Calculated properties

Within r²SCAN-D4//ωB97X-D3(BJ), the gas-phase dissociative ionization e⁻ + AsH2(tBu) → AsH2⁺ + tBu + 2 e⁻ (remark: not checked against measurements) is found to have a thermochemical threshold energy at 0 K of 11.79 eV.
the gas-phase dissociative electron attachment e⁻ + EtCHO → C2H5 + HCO⁻ (parent molecule: propanal) was studied in PBE0-D3(BJ)//ωB97X-D3(BJ) (remark: not checked against measurements), where its thermochemical threshold energy at 0 K equals 3.25 eV.
the gas-phase dissociative electron attachment e⁻ + TiCp(NMe2)3 → Ti(NMe2)3⁻ + Cp was studied in PBE0-D3(BJ)//ωB97X-D3(BJ) (remark: not checked against measurements; a ground state's spin is unsure), where its thermochemical threshold energy at 0 K equals 3.19 eV.
the polar dissociation of an isolated HfI<sub>2</sub> molecule to HfI⁺ and I⁻ by electron impact was studied in B2GP-PLYP-D3(BJ)//ωB97X-D3(BJ) (remark: not checked against measurements), where its thermochemical threshold energy at 0 K equals 7.77 eV.
the gas-phase dissociative electron attachment e⁻ + Ru(cod)(CO)2 → Ru(CO)2⁻ + cod (cod: 1,5-cyclooctadiene) was studied in r²SCAN-D4//ωB97X-D3(BJ) (remark: not checked against measurements), where its thermochemical threshold energy at 0 K equals 1.39 eV.
the gas-phase dissociative electron attachment e⁻ + GeH3(OSiMe3) → GeH3 + OSiMe3⁻ was studied in B2GP-PLYP-D3(BJ)//ωB97X-D3(BJ) (remark: not checked against measurements), where its thermochemical threshold energy at 0 K equals 1.58 eV.
Within r²SCAN-D4//ωB97X-D3(BJ), the gas-phase ion-pair formation e⁻ + SiMe3(NC4H8) → SiMe2(NC4H8)⁺ + CH3⁻ + e⁻ (ligand: pyrrolidino) (remark: not checked against measurements) is found to have a thermochemical threshold energy at 0 K of 9.04 eV.
the gas-phase dissociative electron attachment e⁻ + tBuBr → CH3CBrCH3 + CH3⁻ (parent molecule: tert-butyl bromide) was studied in B2GP-PLYP-D3(BJ)//ωB97X-D3(BJ) (remark: not checked against measurements), where its thermochemical threshold energy at 0 K equals 3.67 eV.
the gas-phase dissociative ionization e⁻ + SiHEt3 → SiHEt2⁺ + C2H5 + 2 e⁻ was studied in PBE0-D3(BJ)//ωB97X-D3(BJ) (remark: not checked against measurements), where its thermochemical threshold energy at 0 K equals 10.05 eV.
Within PBE0-D3(BJ)//ωB97X-D3(BJ), the gas-phase ion-pair formation e⁻ + IrCp(CO)(NH3) → IrCp(NH3)⁻ (rearranged) + CO⁺ + e⁻ (remark: not checked against measurements) is found to have a thermochemical threshold energy at 0 K of 16.79 eV.
the gas-phase electron-impact dissociative ionization Te(CF<sub>3</sub>)Cl + e⁻ → CF<sub>3</sub>⁺ + TeCl + 2e⁻ was studied in ωB97M-V//ωB97X-D3(BJ) (remark: not checked against measurements), where its thermochemical threshold energy at 0 K equals 11.01 eV.
the polar dissociation of an isolated SiBrI<sub>2</sub> molecule to SiI<sub>2</sub>⁺ and Br⁻ by electron impact was studied in ωB97M-V//ωB97X-D3(BJ) (remark: not checked against measurements), where its thermochemical threshold energy at 0 K equals 7.65 eV.
the polar dissociation of an isolated SbO<sub>2</sub>F molecule to SbOF⁺ and O⁻ by electron impact was studied in B2GP-PLYP-D3(BJ)//ωB97X-D3(BJ) (remark: not checked against measurements), where its thermochemical threshold energy at 0 K equals 11.15 eV.
Within B2GP-PLYP-D3(BJ)//ωB97X-D3(BJ), the polar dissociation of an isolated LaFCl<sub>2</sub> molecule to LaCl<sub>2</sub>⁺ and F⁻ by electron impact (remark: not checked against measurements) is found to have a thermochemical threshold energy at 0 K of 9.27 eV.
the polar dissociation of an isolated Si<sub>2</sub>Cl<sub>6</sub> molecule to Si(SiCl<sub>3</sub>)Cl<sub>2</sub>⁺ and Cl⁻ by electron impact was studied in PBE0-D3(BJ)//ωB97X-D3(BJ) (remark: not checked against measurements), where its thermochemical threshold energy at 0 K equals 8.58 eV.
Within r²SCAN-D4//ωB97X-D3(BJ), the gas-phase dissociative ionization e⁻ + c-C3F6 → C3F5⁺ (SMILES F[C]1C(F)(F)C1(F)F) (rearranged) + F + 2 e⁻ (parent molecule: hexafluorocyclopropane) is found to have a thermochemical threshold energy at 0 K of 11.29 eV.